DFT results

Q: What does HSE06 ΔSCF on r²SCAN+rVV10 geometries give for a surface Mg atom (bonded to 5 O, and to N of the adsorbate; 0.2 Å above the adsorbate-free surface's top heavy atom; one of 3 alike) beside intact adsorbed Hf(NMe2)4 on clean (100)-oriented MgO surface (areal coverage of 0.71 per square nanometer) (remark: its lab check passed, but had no case like this)?
A: The Mg 2p3/2 binding energy shift relative to the substrate peak is 0.42 eV.